formula & symmetry & theory & density of states at the Fermi energy [per eV per atom] \\
\hline
Mg3ZnSn2 & Ibam & DFT-r2SCAN & 0.28 \\